We ran DFT-LDA on (Zn, Si)-codoped w-AlN with Zn on 8.33% and Si on 8.33% of cation sites ((0001) film, biaxial strain ε = +3%, one quasi-random cation arrangement in an Al<sub>40</sub>Zn<sub>4</sub>Si<sub>4</sub>N<sub>48</sub> cell) (remark: not checked against measurements) and found that its static k value perpendicular to the c-axis at fixed strain is 9.09 and its ε<sub>33</sub>^S (static) is 10.72. When wurtzite-structure AlN with 33.3% of its cation sites occupied by Sc ((0001) film, biaxial strain ε = +2%, one quasi-random cation arrangement in an Al<sub>32</sub>Sc<sub>16</sub>N<sub>48</sub> cell) is calculated with r2SCAN meta-GGA (remark: not checked against measurements), the static k value perpendicular to the c-axis at fixed strain is 9.76 and the ε<sub>33</sub>^S (static) is 14.81.